Calculated properties

| formula | case | functional | remark | E_ads (negative for stable adsorption) [eV] |
|---|---|---|---|---|
| H2O2 adsorbed on α-cristobalite SiO2(101) with 4.9 Si-CH3 per nm² | coverage 0.61 per nm², intact | HSE06-D3//r2SCAN+rVV10 | not checked against measurements | -0.39 |